{"formula": "Sr₆Y₂Al₄O₁₅", "sg": "C2", "xc": "r²SCAN", "VB1–VB2 splitting [eV]": 0.00}
{"formula": "CuCoS₂", "sg": "R3̄m", "xc": "r²SCAN", "VB1–VB2 splitting [eV]": 0.00}
{"formula": "Cs2H6TeO6Cl2", "sg": "P21/c", "xc": "r²SCAN", "average Cs Bader charge [e]": 0.90, "average H Bader charge [e]": 0.61, "average Te Bader charge [e]": 3.48, "average Cl Bader charge [e]": -0.78, "average O Bader charge [e]": -1.23}
{"formula": "GaAlTeO₆", "sg": "P4₂nm", "xc": "r²SCAN", "number of electrons in occupied 4s states per Ga atom": 0.5, "occupied Ga 4s band center relative to the valence band maximum [eV]": -6.57, "number of electrons in occupied 4p states per Ga atom": 0.7, "occupied Ga 4p band center relative to the valence band maximum [eV]": -4.47, "number of electrons in occupied 3p states per Al atom": 0.7, "occupied Al 3p band center relative to the valence band maximum [eV]": -4.52}
{"formula": "CaAg₄Zn₂Al", "sg": "R3̄m", "xc": "r²SCAN", "maximum ρλ over the transport axes [×10⁻¹⁶ Ω m²]": 15.1}
{"formula": "CoThF₆", "sg": "R3̄", "xc": "r2SCAN+U shifted to the HSE06 gap", "RI (long-wavelength limit)": 1.50, "ion-clamped dielectric constant": 2.24, "index of refraction at 589 nm": 1.51, "long-wavelength birefringence": 0.003, "Δn at 589 nm": 0.003, "Abbe number": 76}
{"formula": "CrMnRu₂", "sg": "Amm2", "xc": "r²SCAN", "net magnetic moment μ [μB per atom]": 0.00}
{"formula": "Zr₂CrNi₉", "sg": "P4/mmm", "xc": "r²SCAN", "cell volume per atom [Å^3/atom]": 12.2}
{"formula": "Fr₃IF₂", "sg": "Immm", "xc": "r2SCAN+rVV10", "electron effective mass along b [m0]": 0.32, "me* along a [m0]": 0.33, "me*[001] [m0]": 0.37}
{"formula": "Ca₂Rh₅AlB₂", "sg": "P4/mbm", "xc": "r²SCAN", "remark": "metallic, and in good metals electrons carry most of the heat", "B/G": 2.00, "longitudinal sound velocity [km s⁻¹]": 5.96, "transverse sound velocity [km s⁻¹]": 3.27, "Debye sound velocity vD [km s⁻¹]": 3.64, "ΘD [K]": 452, "minimum phonon thermal conductivity [W/(m·K)]": 1.2}
{"formula": "Sr₃Ca₂Cu", "sg": "Immm", "xc": "r²SCAN", "C11 [GPa]": 28.4, "C12 [GPa]": 10.3, "C13 [GPa]": 6.9, "C22 [GPa]": 34.5, "C23 [GPa]": 9.9, "C33 [GPa]": 31.5}
{"formula": "MoCr2Ir5", "sg": "Fmm2", "xc": "r²SCAN", "C11 [GPa]": 586, "C12 [GPa]": 147, "C13 [GPa]": 166, "C22 [GPa]": 550, "C23 [GPa]": 172, "C33 [GPa]": 543}